Calculated properties

* dissociative ionization of gaseous SnH$_3$(CF$_3$) into SnH$_2$(CF$_3$) + H⁺ + 2 e⁻ by electron impact: B2GP-PLYP-D3(BJ)//ωB97X-D3(BJ) (remark: not checked against measurements) thermochemical threshold E$_{th}$(0 K) 16.73 eV
* the gas-phase dissociative ionization e⁻ + iPr → CH3CH + CH3⁺ + 2 e⁻, parent molecule: isopropyl radical: PBE0-D3(BJ)//ωB97X-D3(BJ) (remark: not checked against measurements; a ground state's spin is unsure) thermochemical threshold E$_{th}$(0 K) 14.16 eV
* Y in place of Hf paired with a vacancy of O at the 180° domain wall on (010) in polar orthorhombic (Pca21) Hf0.5Zr0.5O2, with the tetragonal pattern reversed and the polar layers in register, which is locally Pbca, cations ordered in planes that alternate along c, charge +1, defect at (0, 0, 0) and (0.25, -0.25, 0.25) of the non-polar parent's cell, 3-fold O site, one defect per 53 Å² of wall, wall moving with oxygen crossing the cation plane: LDA on r2SCAN+rVV10 geometries (remark: not checked against measurements) E$_b$ of the pristine domain wall (same wall area) 0.766 eV
* bixbyite In$_2$O$_3$, bismuth-on-indium substitution, In site in a shell of 6 O, mean radius 2.19 Å, charge states +2 and +1 with net moments of 0 μB and 1 μB respectively, the +2 state being metastable: hybrid DFT (HSE06) (remark: the host also self-traps holes; such energies were too low in their lab check) vertical photoluminescence energy for hole capture at charge +1 0.73 eV
* gas-phase ion-pair formation e⁻ + GeH2(OH) → GeH2⁺ (as loosely held pieces) + OH⁻ + e⁻: r2SCAN-D4//ωB97X-D3(BJ) (remark: not checked against measurements) thermochemical threshold E$_{th}$(0 K) 10.58 eV
* reaction Rh(acac)(CO)2* → Rh(CH3C(O)CHC(CH2)O)(CO)2* + H* on Rh(211), acac: acetylacetonate: rev-vdW-DF2 (remark: this method puts whole depositions too far uphill) reaction energy for separately adsorbed reactants and products -0.28 eV
* Ce-doped polar orthorhombic ZrO$_2$ (Pca2₁) with Ce on 12.5% of cation sites, biaxially strained (0%) (111) film, one Zr$_{28}$Ce$_4$O$_{64}$ special quasi-random supercell, monodomain state, direction 1 the long axis and direction 3 the polar axis, with P measured from fluorite: r2SCAN+rVV10 (remark: not checked against measurements) elastic modulus C11 348 GPa, elastic modulus C22 377 GPa, elastic modulus C33 369 GPa, elastic modulus C23 133 GPa, elastic modulus C13 115 GPa, elastic modulus C12 142 GPa
* amorphous In-Ga oxide (In:Ga = 1:1), O atom (bonded to 2 In and 2 Ga; to 2 In and 1 Ga without the defect; 3.41 Å from the defect) at interstitial H (charge -1; as a hydroxyl; nearest metals In at 2.4 Å, In at 2.5 Å, Ga at 2.8 Å, In at 2.9 Å and In at 3.0 Å): DFT (r2SCAN) (remark: not checked against measurements; a learned potential made the glass; it may ionize in a larger cell; metals trap two of the electrons, and in HSE06 such forms are almost never as stable as charge +1; includes a lasting rearrangement of the glass; without the cell's charged background, about 0.2 eV higher per unit of positive charge; with the core hole its sign may differ) initial-state ΔBE(O 1s) vs. the O mean in the defect-free film -0.19 eV, initial-state oxygen 1s core-electron binding energy minus that of the same atom without the defect -0.01 eV